We ran r²SCAN+rVV10 on wurtzite AlN with Mg on 16.7% of the cation sites and Ge on 16.7% of the cation sites (stress-free, one quasi-random Al32Mg8Ge8N48 cell) and found that its average effective coordination number of N is 3.8 and its mean N bond length is 1.902 Å.
When the (V(O) + Li(Zn)) complex in IGZO (P2/m) (cation-ordered structure, O site coordinated by 3 In + 1 Zn (mean distance 2.12 Å), total magnetic moment 1 μB for q = 0 and 0 μB for q = -1) is calculated with DD-r²SCAN (remark: one charge is never the lowest (negative U); such barriers missed their lab check, and real ones can be far lower), the ΔEb for electron capture, q = 0 (classical, from potential energy curves along the configuration coordinate) is 0.03 eV, the activation barrier for capture of an electron at charge 0, Marcus model is 0.04 eV, the classical hole capture barrier at charge -1 from the configuration coordinate diagram is 1.65 eV and the Marcus barrier for valence-band hole capture by the -1 charge state is 1.73 eV.